Within rev-vdW-DF2, 4-atom Pt nucleus on a substrate-free MoS₂ monolayer with one S vacancy for every 16 top S sites (unreacted with the surface) (remark: the same calculation in r2SCAN+rVV10 missed its lab check; the flat form isn't level) is found to have an energy of the heaped or upright form less the flat-lying form of -1.08 eV.